DFT results

Within LDA, neutral N(i) in Al2Ga3InN6 (space group Cm, no. 8) (24-atom cell, chemical potentials of the pure elements) (remark: doubtful: it includes the strain energy of another functional's geometry) is found to have a defect formation enthalpy ΔHf of 2.95 eV. Within SCAN, neutral V(Ca) in Pd3CaO4 (space group Pm-3n, no. 223) (32-atom cell, chemical potentials of the pure elements) (remark: doubtful: it includes the strain energy of another functional's geometry) is found to have a defect formation enthalpy ΔHf of 6.83 eV. Neutral V(O) in antiperovskite lithium oxychloride (40-atom cell, chemical potentials of the pure elements) was studied in PBEsol, where its defect formation enthalpy ΔHf equals 6.78 eV. A neutral N interstitial in TiN (space group I4/mmm) (under -1% of biaxial strain in the (001) plane, 32-atom cell, N-rich) was studied in PBEsol, where its defect formation enthalpy ΔHf equals 4.91 eV. Within PBE, neutral V(Ta) in NbTaO5 (space group P21/m, no. 11) (28-atom cell, chemical potentials of the pure elements) is found to have a defect formation enthalpy ΔHf of 13.28 eV. Within r²SCAN+D3(BJ), neutral V(P) in AlGa3PAs3 (space group R3m, no. 160) (32-atom cell, chemical potentials of the pure elements) (remark: doubtful: it includes the strain energy of another functional's geometry) is found to have a defect formation enthalpy ΔHf of 3.62 eV. Within r²SCAN, neutral Ge(Sn) in SnSi3Ge4 (space group P-4m2, no. 115) (32-atom cell, chemical potentials of the pure elements) is found to have a defect formation enthalpy ΔHf of -0.25 eV. Within vdW-DF-cx, neutral v(V) in divanadium hydride (space group I41/amd, no. 141) (hydrogen-rich, 24 atoms/cell) (remark: doubtful: it includes the strain energy of another functional's geometry) is found to have a defect formation enthalpy ΔHf of 2.53 eV. Neutral V(W) (site 2 of 4) in W4S5Se3 (space group Pm, no. 6) (24-atom cell, chemical potentials of the pure elements) was studied in PBE+D3(BJ), where its defect formation enthalpy ΔHf equals 4.81 eV. Neutral Sn(Si) (next to 2 Si and 2 Sn) in Si2GeSn (space group Pmm2, no. 25) (+2% equibiaxial strain parallel to (001) ({001} of the underlying tetragonal lattice), 32-atom simulation cell, pure elements as reservoirs) was studied in revTPSS (remark: doubtful: it includes the strain energy of another functional's geometry), where its defect formation enthalpy ΔHf equals 0.21 eV. Neutral Cu(i) in antifluorite potassium selenide (selenium-rich, 24 atoms/cell) was studied in PET-MAD-S 1.6+D3(BJ) (machine-learned potential), where its defect formation enthalpy ΔHf equals 2.27 eV. Within rev-vdW-DF2, neutral W(Se) in MoWSe2S2 (space group P-6m2, no. 187) (24-atom cell, chemical potentials of the pure elements) is found to have a defect formation enthalpy ΔHf of 5.68 eV. A neutral O vacancy (site 3 of 6) in Mg3GaAlO6 (space group R3m) (44-atom cell, from the pure elements) was studied in r²SCAN, where its defect formation enthalpy ΔHf equals 6.31 eV. Within PBE, neutral Pt(Si) in PtHfSi (space group Pnma, no. 62) (24-atom cell, chemical potentials of the pure elements) is found to have a defect formation enthalpy ΔHf of 1.25 eV. Within PET-OMAD-S (machine-learned potential), neutral Nb(Zr) (site 2 of 2) in NbZr3C4 (space group R-3m, no. 166) (32-atom cell, chemical potentials of the pure elements) is found to have a defect formation enthalpy ΔHf of 0.30 eV. Within PBEsol, neutral Ca(Mg) in MgCaTe2 (space group P3m1, no. 156) (+1.2% biaxial (0001) strain, 36-atom supercell, elemental reference states) is found to have a defect formation enthalpy ΔHf of -1.27 eV.